DFT results

diffusion of C along the (20-21)[1-210] symmetric tilt GB in hcp Ru | PBEsol (remark: the same calculation in r2SCAN missed its lab check) | activation energy including any defect formation (along [1-210]): 0.97 eV | activation energy including any defect formation (along [10-1-4]): 2.76 eV | activation energy in the easiest direction minus the bulk's: -0.61 eV | activation energy in the easiest direction minus the bulk's, plus the segregation energy: -1.95 eV
N diffusion along the Σ17 (410)[001] symmetric tilt grain boundary in fcc Cu | r2SCAN (remark: this method missed its lab check) | activation energy including any defect formation (along [001]): 0.61 eV | activation energy including any defect formation (along [1-40]): 1.49 eV | activation energy in the easiest direction minus the bulk's: -0.47 eV | activation energy in the easiest direction minus the bulk's, plus the segregation energy: -1.54 eV